DFT results

When Gd2Zr2O7 pyrochlore is calculated with derived from Berry phases for the Born charges (r²SCAN), the largest principal value of Z*(Zr) is 6.03 e.